Relaxed structures from a DFT study of P on In's site next to P on In's site in InP (F-43m)

They can include metastable forms and reference structures, such as a clean host or a free molecule. Learned potentials proposed many of the starting structures, and made any amorphous part.

A periodic cell (In126P130, charge -2), relaxed in HSE06:
256
Lattice="-11.8044 11.8044 11.8044 11.8044 -11.8044 11.8044 11.8044 11.8044 -11.8044" pbc="T T T"
P 7.504 13.243 -7.506
P 10.379 10.305 -7.424
In 8.868 8.858 -5.937
In 11.802 11.8 -5.919
In 8.845 14.745 -5.935
P 7.397 10.334 -4.456
P 7.363 4.424 -4.423
P 10.327 7.371 -4.439
P 13.277 10.325 -4.441
In 8.848 5.903 -2.952
In 11.805 8.845 -2.959
In 5.913 8.866 -2.971
In 8.868 11.797 -2.963
In 5.924 14.729 -2.968
In 11.812 2.924 -2.915
In 17.791 2.88 -2.879
In 5.876 2.957 -2.943
In 14.768 5.891 -2.944
P 7.357 1.478 -1.469
P 13.3 1.465 -1.453
P 10.325 4.428 -1.472
P 16.249 4.425 -1.485
P 4.439 4.487 -1.49
P 7.389 7.398 -1.482
P 13.278 7.375 -1.48
P 4.443 10.341 -1.488
P 10.34 10.328 -1.48
P 7.399 13.268 -1.48
P 4.45 16.188 -1.484
In 20.485 3.023 -0.212
In 3.044 20.455 -0.084
In 5.88 -0.003 0.003
In 11.816 0.004 0.015
In 2.954 3.048 -0.016
In 8.841 2.958 0.002
In 14.785 2.961 0.007
In 5.913 5.938 0.007
In 11.803 5.906 0.008
In 17.68 5.925 0
In 2.957 8.876 -0.006
In 8.863 8.863 0.011
In 14.736 8.863 0.004
In 5.922 11.799 0.008
In 2.964 14.725 -0.001
In 5.945 17.641 0
In -0.006 17.66 0.012
P 0.438 0.96 0.581
P -0.326 22.555 0.591
P 4.372 1.482 1.434
P 16.268 1.467 1.448
P 10.324 1.486 1.474
P 7.361 4.429 1.477
P 13.285 4.432 1.478
P 1.492 4.52 1.481
P 4.447 7.423 1.478
P 10.329 7.378 1.486
P 1.483 10.346 1.479
P 7.399 10.339 1.49
P 13.264 10.325 1.489
P 4.443 13.268 1.484
P 1.479 16.188 1.479
P 7.405 16.191 1.492
P 4.478 19.091 1.494
P 1.519 21.726 1.49
In 20.872 -0.031 2.722
In 2.78 0.012 2.801
In 8.841 0.006 2.935
In 14.786 0.004 2.914
In 5.862 2.945 2.933
In 17.742 2.938 2.922
In 5.878 -2.952 2.954
In 11.805 2.962 2.953
In -0.002 3.142 3.023
In 8.84 5.91 2.964
In 14.754 5.907 2.965
In 2.97 5.966 2.96
In -0.002 8.876 2.954
In 5.922 8.876 2.984
In 11.78 8.868 2.99
In 2.979 11.794 2.978
In 8.871 11.804 2.999
In 0 14.726 2.966
In 5.938 14.708 2.988
In 2.971 17.633 2.964
In -0.017 20.427 3.064
P 4.331 -1.452 4.339
P 13.287 -4.419 4.423
P 10.324 -1.467 4.404
P 16.268 -1.468 4.392
P 1.423 1.5 4.385
P 7.349 1.472 4.404
P 13.291 1.464 4.398
P 4.415 4.438 4.417
P 10.325 4.43 4.431
P 16.253 4.413 4.408
P 1.479 7.418 4.441
P 7.394 7.389 4.446
P 13.275 7.38 4.445
P -1.482 10.343 4.439
P 1.485 13.268 4.442
P -1.486 16.192 4.445
P 4.449 16.191 4.444
P -1.511 4.533 4.49
P 10.329 10.327 4.476
P 4.465 10.354 4.465
P 7.396 13.263 4.472
P 1.517 19.052 4.514
In 5.841 -0.014 5.844
In 17.787 0.019 5.814
In 17.704 -5.895 5.893
In 2.958 -2.956 5.892
In 8.84 -2.937 5.878
In 14.779 -2.931 5.872
In 11.806 0.004 5.879
In 2.933 2.949 5.872
In 8.833 2.948 5.885
In 14.771 2.933 5.871
In 5.898 5.919 5.897
In 11.784 5.922 5.927
In 17.704 5.901 5.893
In 0.008 5.965 5.942
In -2.964 8.872 5.91
In 2.979 8.875 5.915
In 14.721 8.876 5.938
In 0.009 11.801 5.924
In -2.968 14.733 5.922
In 2.988 14.712 5.935
In 5.918 17.681 5.916
In 8.769 8.938 5.997
In 6.023 11.721 6.025
In 11.687 11.906 6.002
In 8.928 14.677 5.991
In -0.005 17.624 5.962
P 10.325 -4.392 7.35
P 7.339 -1.465 7.339
P 16.278 1.459 7.325
P 13.277 4.388 7.343
P 13.247 -7.377 7.408
P 4.427 -4.429 7.37
P 16.232 -4.412 7.366
P 13.292 -1.465 7.353
P -1.475 1.478 7.36
P 4.406 1.475 7.353
P 10.317 1.468 7.355
P -4.422 4.42 7.364
P 1.474 4.433 7.368
P 7.372 4.424 7.366
P -1.485 7.418 7.409
P 4.436 7.385 7.386
P 10.322 7.402 7.399
P 16.22 7.366 7.372
P -4.448 10.339 7.393
P 1.49 10.34 7.399
P 13.225 10.343 7.399
P -1.48 13.271 7.399
P 4.471 13.267 7.395
P 1.493 16.18 7.415
P 7.38 16.217 7.377
P 7.569 10.476 7.576
P 10.121 13.109 7.558
In 8.82 -5.859 8.808
In 14.732 -5.876 8.836
In 5.885 -2.939 8.844
In 11.801 -2.93 8.832
In 2.936 0.006 8.843
In 8.827 0 8.824
In 14.784 0.004 8.818
In 11.801 2.934 8.84
In -0.004 2.957 8.841
In 5.89 2.952 8.834
In 14.777 5.826 8.817
In -2.952 5.9 8.849
In 2.961 5.911 8.845
In 8.855 5.903 8.846
In -5.92 8.845 8.848
In 5.982 8.933 8.759
In 11.817 8.836 8.918
In 0.014 8.877 8.877
In -2.961 11.802 8.872
In 3.001 11.805 8.871
P 7.561 13.139 10.131
P 10.299 -7.29 10.287
P 7.357 -4.398 10.324
P 13.277 -4.391 10.321
P 4.406 -1.468 10.324
P 10.315 -1.46 10.311
P 1.466 1.48 10.324
P 7.358 1.469 10.316
P 13.29 1.461 10.309
P -1.473 4.429 10.327
P 4.422 4.421 10.325
P 10.321 4.399 10.319
P 13.297 7.259 10.29
P -4.438 7.369 10.329
P 1.488 7.383 10.334
P 7.36 7.365 10.295
P -7.404 10.31 10.343
P 4.479 10.331 10.328
P 13.107 -10.182 10.431
P -1.481 10.337 10.35
P 10.518 10.348 10.495
In 8.887 8.826 11.723
In 6.012 11.91 11.687
In 11.783 -5.869 11.783
In 8.837 -2.931 11.795
In 0 0.003 11.813
In 5.88 0.005 11.804
In 11.801 0 11.798
In -2.925 2.931 11.811
In 8.84 2.936 11.799
In 2.944 2.956 11.804
In 0.008 5.909 11.804
In 5.911 5.906 11.789
In -2.959 8.845 11.808
In 2.996 8.872 11.782
P 10.362 -9.961 13.176
P 7.428 10.345 13.194
P 7.371 -7.337 13.267
P 4.408 -4.404 13.29
P 10.323 -4.39 13.276
P 7.359 -1.463 13.285
P -1.46 1.471 13.298
P 4.401 1.467 13.288
P 10.313 1.463 13.287
P 1.479 4.434 13.286
P 7.351 4.394 13.28
P 10.294 7.303 13.282
P -1.481 7.373 13.282
P 4.452 7.387 13.278
P -4.445 10.324 13.275
P 1.49 10.318 13.272
In 8.834 -5.861 14.738
In 0.007 8.853 14.745
In 5.966 8.891 14.704
In 5.877 -2.927 14.771
In 2.914 0.009 14.779
In 8.825 0.005 14.778
In 5.875 2.938 14.768
In 0.003 2.964 14.781
In 8.835 5.848 14.761
In -2.947 5.891 14.772
In 2.967 5.915 14.752
P 7.363 -4.401 16.236
P -4.443 7.38 16.225
P 7.383 7.374 16.214
P 4.397 -1.463 16.256
P 1.447 1.469 16.262
P 7.331 1.462 16.271
P -1.488 4.421 16.253
P 4.411 4.419 16.25
In 2.907 2.956 17.73
In -0.001 5.903 17.702
In 5.828 0.013 17.771
P 4.324 1.47 19.279
In -0.208 2.941 20.54
In 2.81 -0.028 20.773

A periodic cell (In126P130, charge +2), relaxed in DD-r2SCAN (10.3% exact exchange):
256
Lattice="-11.784 11.784 11.784 11.784 -11.784 11.784 11.784 11.784 -11.784" pbc="T T T"
In 11.759 8.875 -8.841
In 8.883 11.724 -8.847
P 13.261 7.415 -7.39
P 7.415 13.238 -7.402
P 10.324 10.31 -7.324
In 11.77 5.929 -5.911
In 8.818 8.831 -5.867
In 5.905 11.781 -5.907
In 8.846 14.715 -5.888
P 7.353 4.414 -4.415
P 13.235 4.448 -4.432
P 10.306 7.371 -4.408
P 7.343 10.303 -4.406
In 11.772 2.955 -2.957
In 5.883 14.741 -2.951
In 8.83 5.886 -2.943
In 14.744 5.873 -2.946
In 5.858 8.809 -2.947
In 11.793 8.829 -2.931
In 8.829 11.778 -2.936
P 7.386 1.477 -1.469
P 13.237 1.477 -1.474
P 4.376 4.355 -1.458
P 10.31 4.422 -1.471
P 16.23 4.367 -1.489
P 7.341 7.345 -1.474
P 13.275 7.349 -1.468
P 4.403 10.305 -1.483
P 10.312 10.306 -1.471
P 7.352 13.263 -1.477
P 4.406 16.228 -1.48
P 1.354 1.265 -1.22
In 20.722 2.73 -0.15
In 5.936 0.005 0.012
In 11.774 0 0.014
In 14.727 2.931 -0.005
In 8.848 2.958 0.017
In 17.726 5.813 -0.011
In 0 5.881 0.001
In 5.869 5.865 0.002
In 11.79 5.887 0.001
In 2.936 8.83 -0.01
In 8.827 8.826 -0.012
In 5.875 11.784 -0.017
In 2.932 14.742 -0.02
In 8.826 14.739 -0.011
In 0.003 17.688 0.004
P 0.136 -0.078 0.137
In 2.948 2.911 0.089
P -1.221 1.265 1.355
P 16.248 1.446 1.415
P 19.24 4.237 1.375
P 1.448 10.3 1.449
P 4.396 13.26 1.448
P 7.39 -1.47 1.486
P 13.245 -1.481 1.491
P 19.161 -1.463 1.46
P 1.458 -1.3 1.459
P 4.48 1.48 1.507
P 10.318 1.49 1.495
P 1.485 4.432 1.486
P 7.381 4.447 1.491
P 13.267 4.415 1.473
P 16.245 7.313 1.458
P 4.418 7.364 1.468
P 10.312 7.369 1.466
P 7.353 10.309 1.451
P 1.467 16.213 1.468
In 5.909 -2.934 2.949
In 14.747 -0.003 2.926
In 0.088 2.911 2.949
In 17.695 2.91 2.92
In 14.741 5.884 2.945
In -0.011 8.83 2.937
In 5.892 8.845 2.935
In 11.795 8.836 2.926
In 2.907 11.791 2.908
In 8.823 11.791 2.905
In -0.021 14.742 2.933
In 5.856 14.765 2.892
In 2.932 17.695 2.933
In 11.786 -2.972 2.977
In 17.67 -2.94 2.95
In 8.856 0.009 2.966
In 3.019 0.074 3.02
In 5.937 2.978 2.981
In 11.785 2.975 2.972
In 2.965 5.91 2.966
In 8.846 5.933 2.976
P 7.324 13.276 4.346
P 7.371 -4.417 4.418
P 19.136 -4.414 4.427
P 4.437 -1.475 4.438
P 10.32 -1.477 4.433
P 16.197 -1.478 4.425
P 7.388 1.486 4.445
P 13.273 1.479 4.408
P -1.459 4.355 4.377
P 4.438 4.439 4.439
P 16.226 4.398 4.394
P 1.466 7.364 4.419
P 13.263 7.376 4.416
P -1.484 10.305 4.404
P 4.373 10.303 4.374
P 10.292 10.312 4.383
P 1.447 13.26 4.397
P -1.481 16.228 4.407
P 4.4 16.22 4.401
P 1.506 1.48 4.481
P 10.322 4.471 4.457
P 7.371 7.424 4.461
In 5.775 11.873 5.776
In 5.868 -5.869 5.87
In 8.846 -2.951 5.9
In 14.72 -2.967 5.901
In 2.948 -2.934 5.91
In 0.011 0.005 5.937
In 5.912 0.013 5.913
In 11.796 0.008 5.89
In 2.98 2.978 5.938
In 8.855 2.975 5.914
In 14.729 2.962 5.887
In 0.001 5.865 5.87
In 5.909 5.919 5.91
In 17.682 5.882 5.875
In 11.774 5.975 5.942
In -2.948 8.809 5.859
In 2.933 8.845 5.893
In 8.847 8.913 5.93
In 11.709 11.735 5.921
In -5.908 11.781 5.906
In -0.018 11.784 5.876
In -2.952 14.741 5.884
In 8.747 14.709 5.877
In 2.891 14.765 5.857
P 7.344 -7.345 7.345
P 16.21 1.481 7.348
P -1.475 7.345 7.342
P -4.407 10.303 7.344
P 7.321 10.54 7.322
P 4.345 13.276 7.325
P 16.155 -4.474 7.384
P 4.417 -4.417 7.372
P 10.316 -4.441 7.372
P 1.485 -1.47 7.391
P 7.374 -1.48 7.375
P 13.256 -1.477 7.364
P -1.47 1.477 7.387
P 4.444 1.486 7.39
P 10.32 1.481 7.368
P -4.416 4.414 7.354
P 1.49 4.447 7.382
P 7.386 4.459 7.387
P 13.25 4.451 7.364
P 4.46 7.424 7.372
P 1.45 10.309 7.354
P 13.243 10.321 7.378
P -7.403 13.238 7.416
P -1.478 13.263 7.353
P 10.324 7.502 7.456
P 10.015 13.063 7.457
P 8.668 11.693 8.669
In 5.876 14.709 8.748
In 14.668 -5.975 8.847
In 8.829 -5.899 8.83
In 5.899 -2.951 8.847
In 11.781 -2.947 8.837
In 8.839 0.01 8.84
In 14.73 0.006 8.824
In 0.016 2.958 8.849
In 11.782 2.966 8.836
In -2.944 5.886 8.831
In 2.975 5.933 8.847
In 14.721 5.924 8.834
In -5.868 8.831 8.819
In -0.013 8.826 8.828
In 5.929 8.913 8.848
In -2.937 11.778 8.83
In 2.904 11.791 8.824
In -5.889 14.715 8.847
In 2.965 0.009 8.857
In 5.913 2.975 8.856
In 8.852 5.95 8.853
In -8.848 11.724 8.884
In 11.772 9.005 8.98
P 7.455 13.063 10.016
P 10.306 -7.399 10.307
P 7.371 -4.44 10.317
P 13.245 -4.442 10.304
P 4.432 -1.477 10.321
P 10.304 -1.477 10.305
P 1.494 1.49 10.32
P 7.366 1.481 10.321
P 13.25 1.48 10.297
P -1.472 4.422 10.311
P 10.309 4.447 10.31
P 4.456 4.471 10.323
P -4.409 7.371 10.307
P 1.465 7.369 10.313
P 13.239 7.409 10.324
P 7.455 7.502 10.325
P -7.325 10.31 10.325
P -1.472 10.306 10.313
P 4.382 10.312 10.293
P 10.504 10.77 10.505
In 5.92 11.735 11.71
In 2.976 -2.972 11.787
In 8.836 -2.947 11.782
In 0.013 0 11.775
In 5.889 0.008 11.797
In 11.769 0.009 11.77
In 2.971 2.975 11.787
In 8.835 2.966 11.783
In -5.913 5.929 11.772
In 0 5.887 11.791
In 5.941 5.975 11.775
In -2.932 8.829 11.794
In 2.925 8.836 11.796
In -8.842 8.875 11.76
In 8.979 9.005 11.773
P 10.303 -4.442 13.246
P 1.49 -1.481 13.246
P -1.475 1.477 13.238
P -4.433 4.448 13.236
P 10.322 7.409 13.24
P 7.363 -1.477 13.257
P 4.407 1.479 13.274
P 10.296 1.48 13.251
P 1.472 4.415 13.268
P 7.363 4.451 13.251
P -1.469 7.349 13.276
P -7.391 7.415 13.262
P 4.415 7.376 13.264
In 8.846 -5.975 14.67
In 5.9 -2.967 14.721
In 2.925 -0.003 14.748
In 8.823 0.006 14.731
In -0.006 2.931 14.728
In 5.886 2.962 14.73
In -2.947 5.873 14.745
In 2.944 5.884 14.742
In 8.833 5.924 14.722
P 7.383 -4.474 16.156
P 4.424 -1.478 16.198
P 1.414 1.446 16.249
P 7.347 1.481 16.211
P -1.49 4.367 16.232
P 4.393 4.398 16.227
P 1.457 7.313 16.246
In 2.949 -2.94 17.671
In 2.919 2.91 17.696
In -0.012 5.813 17.727
In 5.874 5.882 17.683
P 4.426 -4.414 19.137
P 1.374 4.237 19.241
In -0.151 2.73 20.723

A periodic cell (In126P130), relaxed in DD-r2SCAN (10.3% exact exchange):
256
Lattice="-11.784 11.784 11.784 11.784 -11.784 11.784 11.784 11.784 -11.784" pbc="T T T"
P 13.256 7.374 -7.358
P 10.308 10.315 -7.369
In 5.891 5.894 -5.892
In 8.836 8.834 -5.902
P 13.27 4.448 -4.395
P 4.419 7.377 -4.421
P 10.311 7.363 -4.427
P 7.365 10.314 -4.425
P 4.353 13.23 -4.354
P 7.348 16.196 -4.421
In 5.876 2.964 -2.951
In 8.836 5.892 -2.952
In 11.786 8.839 -2.952
In 8.849 11.785 -2.96
In 11.79 2.956 -2.939
In 17.687 2.955 -2.929
In 14.755 5.934 -2.939
In 5.897 8.842 -2.949
In 5.878 14.713 -2.943
P 7.348 1.484 -1.479
P 13.264 1.476 -1.473
P 19.163 1.48 -1.464
P 10.31 4.428 -1.472
P 16.211 4.438 -1.469
P 4.397 4.451 -1.48
P 7.367 7.371 -1.474
P 13.262 7.383 -1.465
P 4.435 10.318 -1.454
P 10.313 10.309 -1.474
P 7.373 13.251 -1.481
P 4.374 16.146 -1.458
P 1.344 13.062 -1.174
In 0 0.006 0.003
In 17.687 0.002 0
In 2.926 2.968 -0.011
In 8.822 2.961 -0.009
In 14.734 2.957 -0.001
In 5.86 5.932 -0.002
In 11.79 5.898 0
In 8.85 8.829 0.008
In 2.891 8.915 -0.005
In 5.918 11.788 0.014
In 5.865 17.65 -0.007
In 2.93 20.611 -0.014
In 2.928 14.698 0.08
P 0.09 11.729 0.179
P -1.224 13.134 1.383
P -1.477 1.481 1.479
P 4.398 1.483 1.455
P 10.305 1.482 1.452
P 16.217 1.486 1.466
P 7.345 4.446 1.461
P 13.255 4.422 1.476
P 1.452 4.452 1.458
P 10.31 7.345 1.494
P 4.371 7.425 1.47
P 7.378 10.305 1.483
P 13.247 10.299 1.498
P 1.477 10.552 1.498
P 4.472 13.272 1.507
P 1.483 16.225 1.497
P -1.475 19.138 1.476
P 4.412 19.15 1.461
P 1.472 22.092 1.471
In 2.942 0.006 2.943
In 8.839 -0.011 2.908
In 14.744 -0.001 2.928
In 11.779 2.939 2.94
In -0.004 2.967 2.941
In 5.867 2.967 2.917
In 2.932 5.911 2.938
In -0.026 8.916 2.89
In -2.875 11.742 2.879
In -0.005 20.621 2.943
In 20.61 0.007 2.953
In 17.677 2.964 2.953
In 8.84 5.862 2.973
In 14.729 5.889 2.959
In 5.901 8.835 2.953
In 11.786 8.807 2.977
In 8.853 11.778 2.956
In 3.034 11.86 3.046
In 0.06 14.717 2.96
In 5.931 14.756 2.974
In 2.961 17.696 2.964
P 4.425 -1.466 4.42
P 10.313 -1.491 4.355
P 16.208 -1.472 4.413
P 1.472 1.488 4.413
P 7.346 1.474 4.362
P 13.262 1.465 4.395
P 19.129 1.478 4.435
P 4.406 4.434 4.408
P 16.179 4.401 4.445
P -1.487 4.471 4.377
P 1.455 7.426 4.367
P 7.365 7.351 4.428
P -1.466 10.319 4.444
P 10.316 10.3 4.434
P -4.364 13.233 4.363
P 7.383 13.253 4.433
P -1.459 16.174 4.408
P 4.426 16.212 4.434
P -4.409 19.132 4.409
P 10.289 4.352 4.462
P 13.235 7.307 4.467
P 4.453 10.304 4.456
P 1.501 13.279 4.484
In 8.846 -2.994 5.811
In 11.78 -0.023 5.844
In 5.897 -5.878 5.9
In 11.786 -5.882 5.89
In 2.943 -2.93 5.896
In 14.728 -2.936 5.888
In -0.001 0.01 5.882
In 17.643 0.005 5.919
In 5.865 0.07 5.868
In 8.762 2.89 5.921
In 14.697 2.918 5.919
In -2.947 2.975 5.867
In 2.949 2.955 5.897
In -0.003 5.926 5.86
In 5.892 5.875 5.904
In 17.667 5.89 5.885
In -2.956 8.836 5.9
In 2.942 8.838 5.897
In 8.846 8.819 5.901
In 14.725 8.814 5.895
In 0.007 11.789 5.921
In 5.922 11.785 5.924
In -2.945 14.715 5.884
In 2.97 14.758 5.941
In 0.003 17.668 5.887
In 11.77 5.801 5.955
P 7.388 -1.45 7.29
P -1.476 1.491 7.344
P 1.466 4.443 7.343
P 7.363 -7.364 7.363
P 13.261 -7.346 7.373
P 4.452 -4.367 7.368
P 10.311 -4.412 7.351
P 1.468 -1.46 7.364
P 13.237 -1.479 7.355
P 10.151 1.243 7.388
P 4.425 1.506 7.388
P 7.333 4.389 7.393
P 10.311 7.336 7.378
P 16.157 7.307 7.38
P -1.478 7.365 7.366
P 4.418 7.36 7.363
P -4.438 10.299 7.371
P 1.478 10.308 7.38
P 7.386 10.297 7.385
P 13.257 10.301 7.364
P -1.476 13.26 7.379
P 4.437 13.257 7.387
P -4.417 16.199 7.356
P 13.143 4.228 7.474
P 9.426 -0.84 7.905
In 11.782 -8.818 8.844
In 8.842 -5.88 8.812
In 14.701 -5.836 8.849
In 2.953 0.006 8.835
In 0.007 2.951 8.822
In 14.662 5.804 8.841
In -2.953 5.882 8.833
In 2.957 5.879 8.841
In 8.836 5.853 8.838
In -5.926 8.809 8.83
In -0.002 8.832 8.846
In 5.903 8.818 8.845
In 11.781 8.827 8.838
In -2.962 11.781 8.842
In 2.958 11.78 8.85
In 8.851 11.787 8.849
In 5.901 -2.879 8.877
In 11.669 -2.835 8.867
In 14.658 -0.062 8.905
In 11.619 2.706 8.997
In 5.958 2.87 8.956
P 10.095 -1.11 9.975
P 7.505 1.284 10.147
P 10.309 -7.339 10.314
P 7.366 -4.404 10.284
P 13.208 -4.334 10.302
P 4.421 -1.43 10.345
P 1.472 1.478 10.308
P -1.471 4.414 10.3
P 4.422 4.406 10.316
P -4.443 7.343 10.302
P 7.373 7.336 10.318
P 13.242 7.337 10.307
P 1.481 7.358 10.307
P -7.381 10.304 10.301
P -1.483 10.307 10.31
P 4.437 10.304 10.313
P 10.318 10.305 10.318
P 10.279 4.376 10.352
In 8.828 -2.759 11.567
In 5.946 0.118 11.732
In 8.801 2.773 11.688
In 8.843 -8.818 11.79
In 5.898 -5.864 11.784
In 11.769 -5.836 11.776
In 2.953 -2.925 11.794
In 0.008 -0.006 11.787
In -2.934 2.934 11.775
In 2.945 2.949 11.793
In 5.928 5.832 11.797
In 0.005 5.884 11.773
In 11.77 5.871 11.787
In -2.964 8.825 11.77
In 2.973 8.815 11.778
In 8.838 8.827 11.782
In -5.912 11.789 11.769
In 0.002 11.781 11.775
P 10.279 -4.269 13.138
P 7.368 -1.439 13.206
P 7.431 4.33 13.245
P -4.412 4.412 13.235
P -1.473 7.359 13.232
P -4.435 10.311 13.232
P 1.495 10.306 13.232
P 7.371 -7.335 13.26
P 4.417 -4.411 13.269
P -1.467 1.468 13.259
P 4.409 1.474 13.265
P 1.469 4.422 13.261
P 4.449 7.338 13.254
P 7.37 10.308 13.257
In 8.855 -5.799 14.665
In 5.914 -2.917 14.702
In 2.946 -0.001 14.737
In 0.003 2.945 14.734
In 5.897 2.935 14.725
In -2.935 5.877 14.702
In 2.954 5.889 14.73
In 8.842 5.858 14.718
In -5.898 8.842 14.714
In 0.015 8.829 14.689
In 5.901 8.83 14.729
P -4.437 7.33 16.15
P 7.358 -4.405 16.195
P 4.418 -1.487 16.203
P 1.474 1.476 16.213
P -1.47 4.422 16.2
P 4.429 4.414 16.203
P 1.478 7.37 16.193
In 5.916 -0.003 17.644
In 0.002 0.001 17.684
In -2.935 2.953 17.682
In 2.947 2.956 17.682
P 4.435 1.471 19.13
P -1.466 1.48 19.158
In 2.947 0.004 20.606
P 1.471 1.477 22.086
